DFT results

Within DFT-r2SCAN, Li2BeSi (space group F-43m) is found to have a direction-averaged hole mass mh (harmonic mean) of 0.111 mₑ. Within DFT-r2SCAN, Sc4Pd4Ag3Au (space group Imm2) is found to have a ΔHf of -0.68 eV per atom. Within HSE12, CdPb3SSe2Te (space group Cm) is found to have a calculated Eg^dir of 2.205 eV. Within SCAN+rVV10, HI2Y (space group P63/mmc) is found to have a calculated electronic band gap of 3.07 eV. ordered Cu5Sn0.5Ge0.5 (space group C2/m) was studied in DFT-PBEsol, where its cell volume per atom equals 12.5 Å^3/atom. Within MACE-MPA-0 (machine-learned potential), Pd2PtSn4 (space group C2/m) is found to have an arithmetic mean of the Voigt and Reuss shear moduli of 29.52 GPa, a VRH-averaged elastic modulus E of 80.09 GPa, a highest Γ-point phonon frequency of the simulation cell of 179.2 cm-1, a ΔE_mix vs. C2/m Pd3Sn4 and C2/m Pt3Sn4 of -16.11 meV atom⁻¹, a ν (Hill average) of 0.357 and a longitudinal acoustic velocity (polycrystalline average) of 3.665 km s⁻¹. InRh3 (space group Pm-3m) was studied in SG4, where its calculated electronic band gap equals 0.00 eV. CsRbLi2S2 (space group P4mm) was studied in DFT-r2SCAN, where its ΔHf equals -1.40 eV per atom. Cs2Pt3Se4 (space group Fmmm) was studied in DFT-r2SCAN, where its highest Γ-point phonon frequency of the simulation cell equals 236.5 cm-1. YAlCO (space group P63mc) was studied in DFT-r2SCAN, where its ΔHf equals -1.88 eV per atom. Within DFT-HSE06, Ca2PdO4 (space group Cmmm) is found to have a cell volume per atom of 14.2 Å^3/atom. Mg4N6NbTa (space group Cm) was studied in DFT-r2SCAN, where its minimum first-shell distance around Mg equals 2.076 Å and its maximum distance from Mg to its first-shell neighbors equals 2.145 Å.